DFT results

| Compound | Symmetry | System | Functional | Volume [Å³ per atom] |
|---|---|---|---|---|
| monoclinic Ga₃In₃P₂Sb₄ | #8 | -3% (001) biaxial strain | r²SCAN | 27 |